interfacial O_As in TiN(001)/In₀.₅Ga₀.₅As(001), 1.44·10¹⁴ at./cm²; HSE06 (remark: the Fermi level reaches a band edge; an idealized interface; the same calculation in r2SCAN failed its lab check on Si and Ge); electron barrier: -0.49 eV; hole barrier: 1.12 eV
single-layer palladium disulfide contacted by titanium nitride (110); r²SCAN+rVV10 with HSE06 band edges (remark: the sheet didn't stay whole; this method failed a lab check: a barrier's change between two contacts, against spectra); electron barrier: 0.832 eV; hole barrier: 1.405 eV
V impurity in W at T = 850 K; r2SCAN; free energy of segregation to grain boundaries: -0.044 eV; segregation energy at the deepest site: -0.051 eV; volume added per dissolved atom: -2.606 Å³
Cmcm CaAg(010) grown on P6₃/mmc molybdenum disulfide (0001); r²SCAN+rVV10; shortest distance across: 2.71 Å; interface dipole: -2.09 eV
P4̄m2 AlInAs₂(100) [zincblende (110)]/Pbcn calcium metaborate (001) heterostructure; r²SCAN+rVV10 with HSE06 band edges; valence offset (film less substrate): 3.16 eV; conduction offset (film less substrate): -2.66 eV
single-layer molybdenum diselenide contacted by antimony(0001); r²SCAN+rVV10; unrelaxed work of separation: 0.266 J/m²; spacing: 3.473 Å; work function of the contact: 4.225 eV; change of vacuum level on adding the sheet: -0.018 eV
Fm3̄m neodymium monotelluride (100) grown on F4̄3m indium arsenide (110); r²SCAN+rVV10 (remark: this method failed a lab check: work of separation); work of separation: 0.86 J/m²
Fd3̄m silicon(100)/I4/mcm thallium monoselenide (110) heterostructure; r²SCAN+rVV10 with HSE06 band edges; valence offset (film less substrate): -0.20 eV; conduction offset (film less substrate): 0.39 eV